compound	symmetry	system	method	remark	result
additional molybdenum atom in the amorphous As₂Se₃ matrix	-	charge q = +2, EF − E_VBM = Eg/2, mean of the per-cell minimum-energy sites	DD-PBE0 on r2SCAN geometries	not checked against measurements; a learned potential made the glass; the guest binds to a flaw of the glass in some cells	solution energy relative to a free molybdenum atom -5.37 eV
Ni2Si	Pnma	W on Ni's site, the lowest of the inequivalent sites, rich limits set by the pure elements or spontaneous vacancies, ignoring other compounds	r2SCAN meta-GGA	not checked against measurements	W impurity formation energy in the Ni-rich limit, referenced to bulk W 1.55 eV; W impurity formation energy in the Si-rich limit, referenced to bulk W 0.76 eV
Os	P6₃/mmc	Cr on a lattice site	r2SCAN meta-GGA	not checked against measurements	heat of solution of Cr from bulk chromium 0.07 eV
nickel silicide (NiSi₂)	Fm3̄m	Si-site Sn	optB86b-vdW on r2SCAN geometries	not checked against measurements	solution energy of Sn relative to bulk Sn and bulk Si 1.18 eV